DFT results

At the ωB97M-V//ωB97X-D3(BJ) level, the gas-phase reaction Si(CH3)3(NHSi(CH3)3) + Si(NH2)(OSiH3)3 → Si(CH3)3(NHSi(OSiH3)3) + Si(CH3)3(NH2) (second reactant: a molecular model of an amino group on oxide; surface modeled: silicon oxynitride) shows an Eckart κ(T) for the highest transition state at T = 100 °C of 1, an Eckart κ(T) for the highest transition state at T = 200 °C of 1, an Eckart κ(T) for the highest transition state at T = 300 °C of 1 and an Eckart κ(T) for the highest transition state at T = 400 °C of 1.

According to ωB97M-V//ωB97X-D3(BJ), the bimolecular gas-phase exchange WF₆ + AlCl₃ → WClF₅ + AlCl₂F has an Eckart κ(T) for the highest transition state at T = 100 °C of 1, an Eckart κ(T) for the highest transition state at T = 200 °C of 1, an Eckart κ(T) for the highest transition state at T = 300 °C of 1 and an Eckart κ(T) for the highest transition state at T = 400 °C of 1.

According to ωB97M-V//ωB97X-D3(BJ), the gas-phase reaction WF6 + Si(NH2)(OSiH3)3 → W(NHSi(OSiH3)3)F5 + HF (second reactant: a molecular model of an amino group on oxide; surface modeled: silicon oxynitride) has an Eckart κ(T) for the highest transition state at T = 100 °C of 1, an Eckart κ(T) for the highest transition state at T = 200 °C of 1, an Eckart κ(T) for the highest transition state at T = 300 °C of 1 and an Eckart κ(T) for the highest transition state at T = 400 °C of 1.

At the ωB97M-V//ωB97X-D3(BJ) level, the gas-phase silylation Ir(acac)(cod) + SiH4 → Ir(SiH3)(cod) + Hacac (Hacac: acetylacetone (enol), acac: acetylacetonate, cod: 1,5-cyclooctadiene) shows an Eckart κ(T) for the highest transition state at T = 100 °C of 1, an Eckart κ(T) for the highest transition state at T = 200 °C of 1, an Eckart κ(T) for the highest transition state at T = 300 °C of 1 and an Eckart κ(T) for the highest transition state at T = 400 °C of 1.

At the ωB97M-V//ωB97X-D3(BJ) level, the gas-phase reaction Nb((CH₃)₃CN)(N(CH₃)₂)3 + H₂O → Nb((CH₃)₃CNH)(N(CH₃)₂)3(OH) shows an Eckart κ(T) for the highest transition state at T = 100 °C of 3.6, an Eckart κ(T) for the highest transition state at T = 200 °C of 2.2, an Eckart κ(T) for the highest transition state at T = 300 °C of 1.7 and an Eckart κ(T) for the highest transition state at T = 400 °C of 1.5.

According to ωB97M-V//ωB97X-D3(BJ), the gas-phase abstraction reaction of IrCl₃ with SiH₃ to give IrCl₂ and SiH₃Cl has an Eckart κ(T) for the highest transition state at T = 100 °C of 1, an Eckart κ(T) for the highest transition state at T = 200 °C of 1, an Eckart κ(T) for the highest transition state at T = 300 °C of 1 and an Eckart κ(T) for the highest transition state at T = 400 °C of 1.

At the ωB97M-V//ωB97X-D3(BJ) level, the gas-phase ligand exchange Ti(N(CH3)2)3Cp + BH3 → TiH(N(CH3)2)2Cp + BH2N(CH3)2 shows an Eckart κ(T) for the highest transition state at T = 100 °C of 1, an Eckart κ(T) for the highest transition state at T = 200 °C of 1, an Eckart κ(T) for the highest transition state at T = 300 °C of 1 and an Eckart κ(T) for the highest transition state at T = 400 °C of 1.

According to ωB97M-V//ωB97X-D3(BJ), the oxidative addition reaction [Ru(tmm)(CO)₂] + CH₃OH → [RuH(CH₃O)(tmm)(CO)₂] in the gas phase (tmm: trimethylenemethane) has an Eckart κ(T) for the highest transition state at T = 100 °C of 1.5, an Eckart κ(T) for the highest transition state at T = 200 °C of 1.3, an Eckart κ(T) for the highest transition state at T = 300 °C of 1.2 and an Eckart κ(T) for the highest transition state at T = 400 °C of 1.1.

At the ωB97M-V//ωB97X-D3(BJ) level, the gas-phase protolysis Al(C2H5)3 + HI → Al(C2H5)2I + C2H6 shows an Eckart κ(T) for the highest transition state at T = 100 °C of 0.89, an Eckart κ(T) for the highest transition state at T = 200 °C of 0.90, an Eckart κ(T) for the highest transition state at T = 300 °C of 0.91 and an Eckart κ(T) for the highest transition state at T = 400 °C of 0.92.

At the ωB97M-V//ωB97X-D3(BJ) level, the reaction of SiH₂I₂ with N₂H₄ to form SiH₂INHNH₂ and HI in the gas phase shows an Eckart κ(T) for the highest transition state at T = 100 °C of 1, an Eckart κ(T) for the highest transition state at T = 200 °C of 1, an Eckart κ(T) for the highest transition state at T = 300 °C of 1 and an Eckart κ(T) for the highest transition state at T = 400 °C of 1.

According to ωB97M-V//ωB97X-D3(BJ), the gas-phase ligand exchange Ga(CH3)3 + SiH2Cl2 → GaH(CH3)2 + SiHCl2CH3 has an Eckart κ(T) for the highest transition state at T = 100 °C of 1, an Eckart κ(T) for the highest transition state at T = 200 °C of 1, an Eckart κ(T) for the highest transition state at T = 300 °C of 1 and an Eckart κ(T) for the highest transition state at T = 400 °C of 1.

At the ωB97M-V//ωB97X-D3(BJ) level, the vapor-phase conversion of Pt(acac)2 and Zn(C₂H₅)₂ into Pt(C₂H₅)(acac) and Zn(C₂H₅)(acac) via exchange of ligands (acac: acetylacetonate) shows an Eckart κ(T) for the highest transition state at T = 100 °C of 1, an Eckart κ(T) for the highest transition state at T = 200 °C of 1, an Eckart κ(T) for the highest transition state at T = 300 °C of 1 and an Eckart κ(T) for the highest transition state at T = 400 °C of 1.

According to ωB97M-V//ωB97X-D3(BJ), the gas-phase silylation Si(OCH3)4 + Si2H6 → CH3OSi(OCH3)(SiH3)OCH3 + SiH3OCH3 has an Eckart κ(T) for the highest transition state at T = 100 °C of 1, an Eckart κ(T) for the highest transition state at T = 200 °C of 1, an Eckart κ(T) for the highest transition state at T = 300 °C of 1 and an Eckart κ(T) for the highest transition state at T = 400 °C of 1.

According to ωB97M-V//ωB97X-D3(BJ), the gas-phase reaction HfCl4 + Si(OSiH3)3 → HfCl3 + SiCl(OSiH3)3 (second reactant: a molecular model of an E′ centre, which is a threefold Si with an unpaired electron; surface modeled: silica) (remark: another of the model's groups binds in the highest saddle, which may lie too low) has an Eckart κ(T) for the highest transition state at T = 100 °C of 1, an Eckart κ(T) for the highest transition state at T = 200 °C of 1, an Eckart κ(T) for the highest transition state at T = 300 °C of 1 and an Eckart κ(T) for the highest transition state at T = 400 °C of 1.

According to ωB97M-V//ωB97X-D3(BJ), the gas-phase abstraction reaction of CoCl₂ with CH₃ to give CoCl and CH₃Cl has an Eckart κ(T) for the highest transition state at T = 100 °C of 1, an Eckart κ(T) for the highest transition state at T = 200 °C of 1, an Eckart κ(T) for the highest transition state at T = 300 °C of 1 and an Eckart κ(T) for the highest transition state at T = 400 °C of 1.

At the ωB97M-V//ωB97X-D3(BJ) level, the gas-phase abstraction Ru(EtCp)2 + CH3 → Ru(cyclo[C(CH2CH2)CHCHCHCH])(EtCp) + CH4 shows an Eckart κ(T) for the highest transition state at T = 100 °C of 13, an Eckart κ(T) for the highest transition state at T = 200 °C of 4.3, an Eckart κ(T) for the highest transition state at T = 300 °C of 2.6 and an Eckart κ(T) for the highest transition state at T = 400 °C of 2.

At the ωB97M-V//ωB97X-D3(BJ) level, the gas-phase reaction MoOF4 + Si(OOH)(OSiH3)3 → Mo(OOSi(OSiH3)3)(OH)F4 (second reactant: a molecular model of a hydroperoxide; surface modeled: silica) (remark: another of the model's groups binds in the highest saddle, which may lie too low) shows an Eckart κ(T) for the highest transition state at T = 100 °C of 4.2, an Eckart κ(T) for the highest transition state at T = 200 °C of 2.3, an Eckart κ(T) for the highest transition state at T = 300 °C of 1.7 and an Eckart κ(T) for the highest transition state at T = 400 °C of 1.5.

According to ωB97M-V//ωB97X-D3(BJ), the gas-phase reaction H2O + Si(NH2)(OSiH3)3 → NH3 + Si(OH)(OSiH3)3 (second reactant: a molecular model of an amino group on oxide; surface modeled: silicon oxynitride) has an Eckart κ(T) for the highest transition state at T = 100 °C of 1, an Eckart κ(T) for the highest transition state at T = 200 °C of 1, an Eckart κ(T) for the highest transition state at T = 300 °C of 1 and an Eckart κ(T) for the highest transition state at T = 400 °C of 1.

According to ωB97M-V//ωB97X-D3(BJ), the gas-phase reaction MoO2Br2 + SiCl(OSiH3)3 → MoO2BrCl + SiBr(OSiH3)3 (second reactant: a molecular model of a chloride; surface modeled: silica) has an Eckart κ(T) for the highest transition state at T = 100 °C of 1, an Eckart κ(T) for the highest transition state at T = 200 °C of 1, an Eckart κ(T) for the highest transition state at T = 300 °C of 1 and an Eckart κ(T) for the highest transition state at T = 400 °C of 1.

According to ωB97M-V//ωB97X-D3(BJ) (ωB97X-V for some structures), the gas-phase reaction MoOF4 + Si(OH)2(OSiH3)2 → MoO(OSi(OH)(OSiH3)2)F3 + HF (second reactant: a molecular model of a geminal silanol; surface modeled: silica) has an Eckart κ(T) for the highest transition state at T = 100 °C of 1.4, an Eckart κ(T) for the highest transition state at T = 200 °C of 1.3, an Eckart κ(T) for the highest transition state at T = 300 °C of 1.2 and an Eckart κ(T) for the highest transition state at T = 400 °C of 1.1.

At the ωB97M-V//ωB97X-D3(BJ) level, the gas-phase silylation SiCl(CH3)3 + Si2H6 → CH3Si(CH3)2SiH3 + SiH3Cl shows an Eckart κ(T) for the highest transition state at T = 100 °C of 1.1, an Eckart κ(T) for the highest transition state at T = 200 °C of 1, an Eckart κ(T) for the highest transition state at T = 300 °C of 1 and an Eckart κ(T) for the highest transition state at T = 400 °C of 1.

According to ωB97M-V//ωB97X-D3(BJ), the gas-phase silylation MoH2Cp2 + SiH4 → MoH2(SiH3)Cp + CpH has an Eckart transmission coefficient at 100 °C for the highest-energy transition state of the singlet path of 1, an Eckart transmission coefficient at 200 °C for the highest-energy transition state of the singlet path of 1, an Eckart transmission coefficient at 300 °C for the highest-energy transition state of the singlet path of 1 and an Eckart transmission coefficient at 400 °C for the highest-energy transition state of the singlet path of 1.

At the ωB97M-V//ωB97X-D3(BJ) level, the gas-phase reaction CH3C(O)OH + cyclo[NHSiH2NHSiH2] → CH3C(O)OSiH2NHSiH2NH2 (second reactant: a molecular model of a silazane ring of two Si; surface modeled: silicon nitride) shows an Eckart κ(T) for the highest transition state at T = 100 °C of 1, an Eckart κ(T) for the highest transition state at T = 200 °C of 1, an Eckart κ(T) for the highest transition state at T = 300 °C of 1 and an Eckart κ(T) for the highest transition state at T = 400 °C of 1.

At the ωB97M-V//ωB97X-D3(BJ) level, the vapor-phase oxidative addition reaction between Rh(acac)(CO) and SiH₂Cl₂ yielding Rh(SiH₂Cl)(acac)Cl(CO) (acac: acetylacetonate) shows an Eckart κ(T) for the highest transition state at T = 100 °C of 1, an Eckart κ(T) for the highest transition state at T = 200 °C of 1, an Eckart κ(T) for the highest transition state at T = 300 °C of 1 and an Eckart κ(T) for the highest transition state at T = 400 °C of 1.

According to ωB97M-V//ωB97X-D3(BJ), the reaction of TaCl₅ with HCOOH to form Ta(HCOO)Cl₄ and HCl in the gas phase has an Eckart κ(T) for the highest transition state at T = 100 °C of 1, an Eckart κ(T) for the highest transition state at T = 200 °C of 1, an Eckart κ(T) for the highest transition state at T = 300 °C of 1 and an Eckart κ(T) for the highest transition state at T = 400 °C of 1.

At the ωB97M-V//ωB97X-D3(BJ) level, the gas-phase reaction Ru(EtCp)(dmpd) + Si(OH)(NH2)3 → Ru(OSi(NH2)3)(EtCp) + Hdmpd (second reactant: a molecular model of a silanol on nitride; surface modeled: silicon nitride; Hdmpd: 2,4-dimethyl-1,3-pentadiene, dmpd: 2,4-dimethylpentadienyl) shows an Eckart κ(T) for the highest transition state at T = 100 °C of 1, an Eckart κ(T) for the highest transition state at T = 200 °C of 1, an Eckart κ(T) for the highest transition state at T = 300 °C of 1 and an Eckart κ(T) for the highest transition state at T = 400 °C of 1.

At the ωB97M-V//ωB97X-D3(BJ) level, the formation of WO(NH₂NH)(OH)Cl₂ from WO₂Cl₂ and N₂H₄ via gas-phase addition shows an Eckart κ(T) for the highest transition state at T = 100 °C of 5.7, an Eckart κ(T) for the highest transition state at T = 200 °C of 2.8, an Eckart κ(T) for the highest transition state at T = 300 °C of 2 and an Eckart κ(T) for the highest transition state at T = 400 °C of 1.6.

At the ωB97M-V//ωB97X-D3(BJ) level, the gas-phase reaction CH3CH2OH + cyclo[OSiH2OSiH2] → CH3CH2OSiH2OSiH2OH (second reactant: a molecular model of a siloxane ring of two Si; surface modeled: silica) shows an Eckart κ(T) for the highest transition state at T = 100 °C of 1.1, an Eckart κ(T) for the highest transition state at T = 200 °C of 1.1, an Eckart κ(T) for the highest transition state at T = 300 °C of 1.1 and an Eckart κ(T) for the highest transition state at T = 400 °C of 1.

According to ωB97M-V//ωB97X-D3(BJ), the gas-phase ligand exchange Rh(CH2CHCH2)(CO)2 + Si2H6 → RhH(CO)2 + CH2CHCH2SiH2SiH3 has an Eckart κ(T) for the highest transition state at T = 100 °C of 1, an Eckart κ(T) for the highest transition state at T = 200 °C of 1, an Eckart κ(T) for the highest transition state at T = 300 °C of 1 and an Eckart κ(T) for the highest transition state at T = 400 °C of 1.

According to ωB97M-V//ωB97X-D3(BJ), the reaction of Al(CH₃)₃ with HCOOH to form Al(HCOO)(CH₃)₂ and CH₄ in the gas phase has an Eckart κ(T) for the highest transition state at T = 100 °C of 1, an Eckart κ(T) for the highest transition state at T = 200 °C of 1, an Eckart κ(T) for the highest transition state at T = 300 °C of 1 and an Eckart κ(T) for the highest transition state at T = 400 °C of 1.